Simulation summary

[hybrid DFT (HSE06)] tetragonal TiMnPd6 (P4/mmm, tetragonal), at a pressure of 10 GPa: volume = 14 Å³ per atom